DFT results

Crystal	System	Functional	Remark	Result
reaction H2O* + Cl* → HCl* + OH* on Si-terminated CoSi2(111)	-	harmonic transition-state theory on rev-vdW-DF2	this method missed its lab check on barriers; a lower minimum lies just before the saddle; no saddle was found on the path	common logarithm of the rate constant of the forward reaction in s⁻¹ per site, at 200 °C and unit coverages 11.5; common logarithm of the rate constant of the forward reaction in s⁻¹ per site, at 300 °C and unit coverages 12.1; common logarithm of the rate constant of the forward reaction in s⁻¹ per site, at 400 °C and unit coverages 12.5
CH3C(O)CH2O + O → CH2C(O)CH2O + OH reaction with all species adsorbed on Cu(111)	-	harmonic transition-state theory on r²SCAN+rVV10//rev-vdW-DF2	the same calculation in rev-vdW-DF2 missed its lab check on barriers	common logarithm of the rate constant of the forward reaction in s⁻¹ per site, at 200 °C and unit coverages 9.0; common logarithm of the rate constant of the forward reaction in s⁻¹ per site, at 300 °C and unit coverages 9.5; common logarithm of the rate constant of the forward reaction in s⁻¹ per site, at 400 °C and unit coverages 9.8; base-10 logarithm of the per-site reverse rate constant in s⁻¹ at 300 °C and unit coverages 7.8
NO_ads → N_ads + O_ads on CoSi(100), Co/Si-terminated	-	harmonic transition-state theory on rev-vdW-DF2	this method missed its lab check on barriers	log₁₀ of the forward rate constant k_f (s⁻¹) at 200 °C 2.4; log₁₀ of the forward rate constant k_f (s⁻¹) at 300 °C 4.0; log₁₀ of the forward rate constant k_f (s⁻¹) at 400 °C 5.2; base-10 logarithm of the per-site reverse rate constant in s⁻¹ at 300 °C and unit coverages -6.9
reaction Ru(dmpd)* → Ru(CH3C(CH2)CHC(CH2)CH2)* + H* on Ru(10-15)	dmpd: 2,4-dimethylpentadienyl	harmonic transition-state theory on RPBE//rev-vdW-DF2	-	log₁₀ of the forward rate constant k_f (s⁻¹) at 200 °C 5.5; log₁₀ of the forward rate constant k_f (s⁻¹) at 300 °C 6.7; log₁₀ of the forward rate constant k_f (s⁻¹) at 400 °C 7.6; base-10 logarithm of the per-site reverse rate constant in s⁻¹ at 300 °C and unit coverages 4.8
fluorine loss from adsorbed SiFI (SiFI* → SiI* + F*) on the Si/Ti-terminated C54-TiSi2(131) slab with bulk axes a < b < c	-	harmonic transition-state theory on RPBE//rev-vdW-DF2	-	log₁₀ of the forward rate constant k_f (s⁻¹) at 200 °C 11.6; log₁₀ of the forward rate constant k_f (s⁻¹) at 300 °C 11.9; log₁₀ of the forward rate constant k_f (s⁻¹) at 400 °C 12.0
reaction Al(CH3CH(CH2)CH3)3Br* + TiBr3* → Al(CH3CH(CH2)CH3)2Br* + Ti(CH3CH(CH2)CH3)Br3* on Al-terminated γ-TiAl(110)	-	harmonic transition-state theory on RPBE//rev-vdW-DF2	may include the slab's own magnetism	common logarithm of the rate constant of the forward reaction in s⁻¹ per site, at 200 °C and unit coverages -0.9; common logarithm of the rate constant of the forward reaction in s⁻¹ per site, at 300 °C and unit coverages 1.3; common logarithm of the rate constant of the forward reaction in s⁻¹ per site, at 400 °C and unit coverages 2.9
the reaction HI* → H* + I* on Si-terminated PtSi(011) (axes b < a < c)	-	harmonic transition-state theory on r²SCAN+rVV10//rev-vdW-DF2	the same calculation in rev-vdW-DF2 missed its lab check on barriers; the saddle is mainly another motion than the bond's breaking	log₁₀ of the forward rate constant k_f (s⁻¹) at 200 °C 12.0; log₁₀ of the forward rate constant k_f (s⁻¹) at 300 °C 11.9; log₁₀ of the forward rate constant k_f (s⁻¹) at 400 °C 11.9; base-10 logarithm of the per-site reverse rate constant in s⁻¹ at 300 °C and unit coverages -6.8; base-10 logarithm of the reactive sticking coefficient at 300 °C -0.3
cyclo[CH2CH2CH2CH2CHCH]* → cyclo[CH2CH2CH2CHCHCH]* + H* on Ru/Si-terminated CsCl-type RuSi(110)	-	harmonic transition-state theory on RPBE//rev-vdW-DF2	the reactant is unbound in this method, so this means little	log₁₀ of the forward rate constant k_f (s⁻¹) at 200 °C 2.7; log₁₀ of the forward rate constant k_f (s⁻¹) at 300 °C 4.4; log₁₀ of the forward rate constant k_f (s⁻¹) at 400 °C 5.7
reaction Al(acac)Cl* → Al(acac)* + Cl* on Al-terminated RuAl(100)	acac: acetylacetonate	harmonic transition-state theory on optB88-vdW//rev-vdW-DF2	the same calculation in rev-vdW-DF2 missed its lab check on barriers; the saddle has no imaginary mode on a rigid slab	log₁₀ of the forward rate constant k_f (s⁻¹) at 200 °C 5.5; log₁₀ of the forward rate constant k_f (s⁻¹) at 300 °C 6.8; log₁₀ of the forward rate constant k_f (s⁻¹) at 400 °C 7.7; base-10 logarithm of the per-site reverse rate constant in s⁻¹ at 300 °C and unit coverages 10.2
elementary step *PH → *H + *P on Rh(211)	-	harmonic transition-state theory on RPBE//rev-vdW-DF2	-	log₁₀ of the forward rate constant k_f (s⁻¹) at 200 °C 11.7; log₁₀ of the forward rate constant k_f (s⁻¹) at 300 °C 12.0; log₁₀ of the forward rate constant k_f (s⁻¹) at 400 °C 12.1; base-10 logarithm of the per-site reverse rate constant in s⁻¹ at 300 °C and unit coverages 6.6
loss of one O atom from adsorbed HCOOH to the Mo(110) surface, leaving CHOH* and O*, at a bromine precoverage of 5.3 atoms per nm²	1.12 nm² cell	harmonic transition-state theory on RPBE//rev-vdW-DF2	the layer rearranges into a higher form than its reference, and a lower one may exist; the barrier may be too high, as the path starts above the reactants' lowest state; the reactant is unbound in this method, so this means little	log₁₀ of the forward rate constant k_f (s⁻¹) at 200 °C 10.3; log₁₀ of the forward rate constant k_f (s⁻¹) at 300 °C 10.8; log₁₀ of the forward rate constant k_f (s⁻¹) at 400 °C 11.2
C2(ads) → 2 C(ads) on TiN(100) (N/Ti termination)	-	harmonic transition-state theory on RPBE//rev-vdW-DF2	-	log₁₀ of the forward rate constant k_f (s⁻¹) at 200 °C -6.7; log₁₀ of the forward rate constant k_f (s⁻¹) at 300 °C -3.3; log₁₀ of the forward rate constant k_f (s⁻¹) at 400 °C -1.0; base-10 logarithm of the per-site reverse rate constant in s⁻¹ at 300 °C and unit coverages 8.5
surface reaction CH3C(CH2)N_ads → CH3C(CH)N_ads + H_ads on single-crystal W(110)	-	harmonic transition-state theory on r²SCAN+rVV10//rev-vdW-DF2	the same calculation in rev-vdW-DF2 missed its lab check on barriers	log₁₀ of the forward rate constant k_f (s⁻¹) at 200 °C 10.4; log₁₀ of the forward rate constant k_f (s⁻¹) at 300 °C 10.9; log₁₀ of the forward rate constant k_f (s⁻¹) at 400 °C 11.3; base-10 logarithm of the per-site reverse rate constant in s⁻¹ at 300 °C and unit coverages 4.4
reaction IrCp(CO)2* + H* → Ir(CO)2* + CpH* on Al/Ir-terminated IrAl(110)	-	harmonic transition-state theory on optB88-vdW//rev-vdW-DF2	the same calculation in rev-vdW-DF2 missed its lab check on barriers; a much lower path may exist; DFT didn't follow the whole path	common logarithm of the rate constant of the forward reaction in s⁻¹ per site, at 200 °C and unit coverages -5.0; common logarithm of the rate constant of the forward reaction in s⁻¹ per site, at 300 °C and unit coverages -1.8; common logarithm of the rate constant of the forward reaction in s⁻¹ per site, at 400 °C and unit coverages 0.4; base-10 logarithm of the per-site reverse rate constant in s⁻¹ at 300 °C and unit coverages -3.4
the reaction AlF3* → AlF2* + F* on Al-terminated Al3Ti(110)	-	harmonic transition-state theory on optB88-vdW//rev-vdW-DF2	the same calculation in rev-vdW-DF2 missed its lab check on barriers	log₁₀ of the forward rate constant k_f (s⁻¹) at 200 °C 6.0; log₁₀ of the forward rate constant k_f (s⁻¹) at 300 °C 7.2; log₁₀ of the forward rate constant k_f (s⁻¹) at 400 °C 8.1; base-10 logarithm of the per-site reverse rate constant in s⁻¹ at 300 °C and unit coverages 11.4; base-10 logarithm of the reactive sticking coefficient at 300 °C 0.0
bond scission step CH4* → CH3* + H* on the Al/Ni-terminated (110) facet of NiAl decorated with Al adatoms at 12.8 nm⁻²	0.94 nm² cell	harmonic transition-state theory on optB88-vdW//rev-vdW-DF2	the same calculation in rev-vdW-DF2 missed its lab check on clean surfaces' barriers	log₁₀ of the forward rate constant k_f (s⁻¹) at 200 °C -5.2; log₁₀ of the forward rate constant k_f (s⁻¹) at 300 °C -2.6; log₁₀ of the forward rate constant k_f (s⁻¹) at 400 °C -0.7; base-10 logarithm of the reactive sticking coefficient at 300 °C -13.3